Crystal  Space group  System  measured  Functional  Result
NaIn5I6  C2/m  -  -  r2SCAN+rVV10  distance between the nearest sodium and iodine atoms 3.20 angstrom; distance between the nearest indium and iodine atoms 3.36 angstrom
CsEu2Cl5  I4/mcm  -  -  r2SCAN + spin-orbit coupling  spin magnetisation 0.71 T
Mg3Ga8  Immm  -  -  r2SCAN meta-GGA  dNN(Ga–Ga) 2.39 angstrom; distance between the nearest magnesium and gallium atoms 2.98 angstrom
Na4Sc3CrTe8  R-3m  -  -  r2SCAN+rVV10 shifted to the HSE06 gap  calculated energy difference ΔE (absorption onset minus band gap) 0.39 eV; direct absorption edge (α = 10 μm⁻¹) 1.97 eV; absorption coefficient at 589 nm from direct transitions 11 per μm; ideal solar cell efficiency η (thickness L = 0.5 μm, direct absorption) 18.5 %
PdCu4Zn5  P4/mmm  -  -  r2SCAN meta-GGA  cell volume per atom 12.8 Å³/atom
Y6GeSb2Se3  C2/m  121Sb Mössbauer spectrum  -  r2SCAN+rVV10  δ(Sb) relative to InSb 1.66 mm/s; quadrupolar coupling constant at the Sb nucleus -0.94 mm/s; Vzz at the Sb nucleus 2.14 ×10²¹ V/m²; quadrupole asymmetry parameter for antimony 0.25
rhombohedral B4C  R-3m  -  refractive index = 3.19 (at 18500 nm)  r2SCAN shifted to the HSE06 gap  refractive index perpendicular to the c axis at 589 nm 2.78; refractive index at 589 nm for light polarized along c 3.13
CaGdNi2Zn  Imm2  -  -  r2SCAN meta-GGA  magnetization M 0.00 μ_B/atom